Computed values

Calculations on a shorted metal-ferroelectric-metal structure of Pca2_1 Hf<sub>0.5</sub>Zr<sub>0.5</sub>O<sub>2</sub>(111) with Ru(0001) as top and bottom electrodes (6 cation planes thick, ordered alloy, at +1% biaxial strain, hcp Ru strained to fit the film, abrupt single-domain model, polarization counted from cubic fluorite) with TASK on r2SCAN+rVV10 geometries (remark: the same calculation in r2SCAN+rVV10 missed its lab check; includes any change in the interface's bonding) yield an electron barrier with polarization pointing away from the electrode minus that with it pointing toward the electrode of -0.21 eV.

Calculations on the reaction MoO2Cl2 → MoO2Cl* + Cl* at a full inhibitor layer of ethanol (bound by EtOH → C2H5O* + ½ H2; 5.9 per nm²) on clean Mo(110) surface (cell footprint 1.54 nm², gas pressure set to 10 Pa) with transition-state theory on r2SCAN+rVV10 (remark: not checked against measurements; from a constrained structure, not a true saddle; the adsorbed precursor is ionized, so this holds only at about one per cell; the inhibitors move aside, over an unknown barrier; the top may be a constrained point on the way into the layer; with estimated vibrations) yield a log10 of the net turnover frequency in s⁻¹ at 250 °C, neglecting competing reactions of 4.2, a log10 of the net turnover frequency in s⁻¹ at 400 °C, neglecting competing reactions of 4.2 and a log10 of the net turnover frequency in s⁻¹ at 550 °C, neglecting competing reactions of 4.1.

With ωB97M(2) with measured sublimation enthalpies and rev-vdW-DF2's formation energy of the solid, we obtain for the reaction MoOCl4(g) + 2 SiCl4(g) + 7 H2(g) → MoSi2(s) + 12 HCl(g) + H2O(g) (remark: the same calculation in ωB97M-V missed its lab check) a change in enthalpy on reaction, ΔH, at 298 K of 4.06 eV.

Calculations on S<sub>O</sub> in monoclinic HfO<sub>2</sub> (Wyckoff position 4e, coordinated by 3 Hf and 1 O at an average distance of 2.19 Å) with r2SCAN yield a nearest-neighbor S-Hf distance (charge state -2) of 2.35 Å and an off-centre displacement of the S atom at charge -2 of 1.11 Å.

With HISS, we obtain for an O vacancy holding one H in amorphous In-Ga-Zn oxide (In:Ga:Zn = 10:1:1) (remark: a learned potential made the glass; not checked against measurements) a SD over sites of the vacancy-filling reaction energy per H atom, H<sub>2</sub> gas as source, charge 0 before and +1 after filling, E<sub>F</sub> = E<sub>CBM</sub> of 0.42 eV and a SD over sites of the vacancy-filling reaction energy per H atom, H<sub>2</sub> gas as source, charge +2 before and +1 after filling, E<sub>F</sub> = E<sub>CBM</sub> of 0.37 eV.

Calculations on the gas-phase dissociative ionization e⁻ + TaCl5(thf) → TaCl5 + THF⁺ + 2 e⁻ (thf: tetrahydrofuran) with PBE0-D3(BJ)//ωB97X-D3(BJ) (remark: not checked against measurements) yield a 0 K thermochemical threshold energy of 10.11 eV.

Calculations on barium platinum silicide (BaPtSi<sub>3</sub>) in I4mm (crystal structure from r2SCAN) with LAK + Boltzmann transport with a constant mean free path (remark: not checked against measurements) yield an orbital MR (B ⊥ I, Bλ = 100 T nm, three-axis average) of 1.2 %, an orbital MR (B ⊥ I, Bλ = 1000 T nm, three-axis average) of 34 %, a relative resistivity change from orbital motion in a longitudinal magnetic field, averaged over three axes at Bℓ = 100 T nm of 0.57 % and a relative resistivity change from orbital motion in a longitudinal magnetic field, averaged over three axes at Bℓ = 1000 T nm of 14 %.

With PBEsol, we obtain for migration of the Ni interstitial in zinc-blende SiGe (an ordered alloy, path: the lowest for long-range travel, charge 0) (remark: not checked against measurements) a lowest principal component of the activation elastic dipole tensor, transition state minus the orientation average of the ground state (positive if the crystal expands) of -3.2 eV, a middle eigenvalue of ΔP = P<sub>saddle</sub> − ⟨P<sub>ground</sub> state⟩, with ⟨ ⟩ the average over orientations (positive for lattice expansion) of -3.2 eV and a highest principal value of the activation elastic dipole tensor (saddle point minus orientation-averaged ground state, positive for expansion) of 1.3 eV.

Calculations on the surface reaction CH<sub>3</sub>CH<sub>2</sub>CH<sub>3</sub>* → CH<sub>3</sub>CH<sub>2</sub>CH<sub>2</sub>* + H* on the Si-terminated IrSi(011) surface (axes b < a < c) with rev-vdW-DF2 yield a length of the breaking C-H bond in the transition state of 1.45 Å, a ν<sub>imag</sub> of the transition state (magnitude, slab frozen) of 1203 cm-1, a net charge on the adsorbate at the saddle point (Bader partitioning) of -0.27 e and an E<sub>ZPE</sub>(TS) − E<sub>ZPE</sub>(IS) of -0.13 eV.

With rev-vdW-DF2, we obtain for a vdW heterostructure of one WSe<sub>2</sub> layer atop two MoSe<sub>2</sub> layers stacked AbA CaC AbA (stacking written from the bottom layer up, anion sites capitalized, lattice mismatch fully accommodated by strain) (remark: not checked against measurements) a vacuum-aligned VBM (upper-side vacuum) of -5.238 eV and a vacuum-aligned CBM (top-side vacuum reference) of -4.201 eV.

With PBEsol ΔSCF on r2SCAN geometries, we obtain for the Ge<sub>Al</sub>–H<sub>i</sub> center in α-Al<sub>2</sub>O<sub>3</sub> (charge 0, atom: O with 3 Al at 1.89 to 1.98 Å and 1 Ge at 2.04 Å, 2.0 Å from the defect) (remark: such values missed their lab check) a ΔE<sub>B</sub>(O 1s) relative to the perfect crystal of 0.07 eV.

With HSE06 ΔSCF, we obtain for an O atom (bonded to 1 Si at 1.67 Å, 1 Hf at 2.14 Å and 1 Zr at 2.19 Å; 2.1 Å from the defect's centre; 0.5 Å into the orthorhombic Hf0.5Zr0.5O2 from the interface) at an O vacancy (charge +2; 0.3 Å into the orthorhombic Hf0.5Zr0.5O2 from the interface) in a stack of (100)-oriented orthorhombic Hf<sub>0.5</sub>Zr<sub>0.5</sub>O<sub>2</sub> on amorphous SiO<sub>2</sub> (remark: atoms' shifts narrowly missed their lab check; one small model of the interface; the alloy is an ordered stand-in; includes a wider rearrangement of the stack; atoms move off their sites; the defect has rebonded away from its first site) an E<sub>B</sub>(O 1s, with defect) − E<sub>B</sub>(O 1s, same atom without defect) of 1.84 eV.